Simulation summary

[r²SCAN] YSc2AgN [P4/mmm, tetragonal]: colour parameter L* = 71, CIELAB red-green coordinate a* = -3, CIELAB b* = 1, chroma (C*ab) = 3
[r²SCAN] Ba2Mg3Zn [R-3m]: colour parameter L* = 83, CIELAB red-green coordinate a* = 0.00, CIELAB b* = 11, chroma (C*ab) = 11
[r²SCAN] Au7GaBi2 [P-4m2, tetragonal]: colour parameter L* = 85, CIELAB red-green coordinate a* = 0.00, CIELAB b* = 4, chroma (C*ab) = 4
[r²SCAN] NiPd2Cu [P4/mmm, tetragonal]: colour parameter L* = 85, CIELAB red-green coordinate a* = 0.00, CIELAB b* = 5, chroma (C*ab) = 5
[r²SCAN] Cu2AuGe [Pnma]: colour parameter L* = 84, CIELAB red-green coordinate a* = 1, CIELAB b* = 4, chroma (C*ab) = 4
[r²SCAN] Ta3Mo2Pd [P4/mmm, tetragonal]: colour parameter L* = 83, CIELAB red-green coordinate a* = -1, CIELAB b* = 5, chroma (C*ab) = 5
[r²SCAN] CaAu2In3 [Pmc21, orthorhombic]: colour parameter L* = 87, CIELAB red-green coordinate a* = 1, CIELAB b* = 2, chroma (C*ab) = 2
[r²SCAN] TaRhB3 [Cmcm]: colour parameter L* = 79, CIELAB red-green coordinate a* = -3, CIELAB b* = 3, chroma (C*ab) = 4
[r²SCAN] Hf2Pd9Sn [P4/mmm, tetragonal]: colour parameter L* = 81, CIELAB red-green coordinate a* = -2, CIELAB b* = -4, chroma (C*ab) = 4
[r²SCAN] YMgAu6 [C2/m, monoclinic]: colour parameter L* = 85, CIELAB red-green coordinate a* = 2, CIELAB b* = 11, chroma (C*ab) = 11
[r²SCAN] Y2RuZn [P4/mmm, tetragonal]: colour parameter L* = 77, CIELAB red-green coordinate a* = -2, CIELAB b* = 9, chroma (C*ab) = 9
[r²SCAN] RuZn2Al [Immm, orthorhombic]: colour parameter L* = 74, CIELAB red-green coordinate a* = 0.00, CIELAB b* = 6, chroma (C*ab) = 6
[r²SCAN] La7Pt5 [C2/m, monoclinic]: colour parameter L* = 78, CIELAB red-green coordinate a* = -4, CIELAB b* = 26, chroma (C*ab) = 26
[r²SCAN] GdCo3B2 [P6/mmm, hexagonal]: colour parameter L* = 77, CIELAB red-green coordinate a* = -1, CIELAB b* = 7, chroma (C*ab) = 7
[r²SCAN] BaPtIn [P213, cubic]: colour parameter L* = 73, CIELAB red-green coordinate a* = -7, CIELAB b* = 5, chroma (C*ab) = 8
[r²SCAN] Ir2Te3 [R-3c, rhombohedral]: colour parameter L* = 74, CIELAB red-green coordinate a* = -1, CIELAB b* = -4, chroma (C*ab) = 4
[r²SCAN] ScCo2RhC [P4/mmm, tetragonal]: colour parameter L* = 76, CIELAB red-green coordinate a* = 0.00, CIELAB b* = 0.00, chroma (C*ab) = 0.00
[r2SCAN+rVV10] YIn2GeTe4 [P2/m, monoclinic]: colour parameter L* = 76, CIELAB red-green coordinate a* = 5, CIELAB b* = -2, chroma (C*ab) = 5
[r²SCAN] LaPd2Al10 [Fmmm]: colour parameter L* = 88, CIELAB red-green coordinate a* = 0.00, CIELAB b* = 2, chroma (C*ab) = 2
[r2SCAN+rVV10] La4IrPSe2 [P2/m]: colour parameter L* = 64, CIELAB red-green coordinate a* = -4, CIELAB b* = -6, chroma (C*ab) = 7
[r²SCAN] ScPt5 [P-62m, hexagonal]: colour parameter L* = 81, CIELAB red-green coordinate a* = 3, CIELAB b* = 5, chroma (C*ab) = 6
[r²SCAN] Rh4SnSb [Cmcm, orthorhombic]: colour parameter L* = 82, CIELAB red-green coordinate a* = -2, CIELAB b* = 8, chroma (C*ab) = 9
[r²SCAN] BaPd4BiP2 [P4/mmm]: colour parameter L* = 77, CIELAB red-green coordinate a* = 8, CIELAB b* = 12, chroma (C*ab) = 14
[r²SCAN] ScNb2Rh9 [P4/mmm, tetragonal]: colour parameter L* = 83, CIELAB red-green coordinate a* = 4, CIELAB b* = 1, chroma (C*ab) = 4
[r2SCAN+rVV10] SrZn [P63/mmc, hexagonal]: colour parameter L* = 86, CIELAB red-green coordinate a* = 2, CIELAB b* = 6, chroma (C*ab) = 6
[r²SCAN] MgAuP [P3m1, trigonal]: colour parameter L* = 59, CIELAB red-green coordinate a* = 2, CIELAB b* = -7, chroma (C*ab) = 8
[r²SCAN] Ti4ON [I41md, tetragonal]: colour parameter L* = 78, CIELAB red-green coordinate a* = -1, CIELAB b* = 3, chroma (C*ab) = 3
[r²SCAN] V5WRu2 [I4/mmm, tetragonal]: colour parameter L* = 81, CIELAB red-green coordinate a* = -2, CIELAB b* = 0.00, chroma (C*ab) = 2
[r²SCAN] MgVNi2 [P4/mmm, tetragonal]: colour parameter L* = 78, CIELAB red-green coordinate a* = -2, CIELAB b* = -1, chroma (C*ab) = 2
[r²SCAN] Mg7Zn5 [C2/m, monoclinic]: colour parameter L* = 94, CIELAB red-green coordinate a* = 0.00, CIELAB b* = 0.00, chroma (C*ab) = 0.00
[r²SCAN] Sr2Rh3Ir2B4 [Fmmm, orthorhombic]: colour parameter L* = 75, CIELAB red-green coordinate a* = 1, CIELAB b* = 5, chroma (C*ab) = 6
[r²SCAN] Y2AuAl2 [C2/m]: colour parameter L* = 75, CIELAB red-green coordinate a* = 1, CIELAB b* = 6, chroma (C*ab) = 6